amorphous HfO2 with 6.7 OH per nm², reaction O-[C4H12NSi]* + Hf(NMe2)4 → O-Hf(NMe2)3* + [C4H12NSi]NMe2 (Hf(NMe2)4 = tetrakis(dimethylamido)hafnium) at a full inhibitor layer of bis(dimethylamino)dimethylsilane (bound by SiMe2(NMe2)2 + H* → SiC4H12N* + C2H7N; 1.7 per nm²), 1.19 nm² cell, gas at 10 Pa; transition-state theory on rev-vdW-DF2//r²SCAN+rVV10 (remark: not checked against measurements; a higher saddle may lie on the way; an unconfirmed saddle; one patch of a glass that a learned potential made; other bonds change too; with estimated vibrations); log10(r_net / s⁻¹) per site at 150 °C, competing reactions neglected: -20.0; log10(r_net / s⁻¹) per site at 250 °C, competing reactions neglected: -17.5; log10(r_net / s⁻¹) per site at 350 °C, competing reactions neglected: -15.8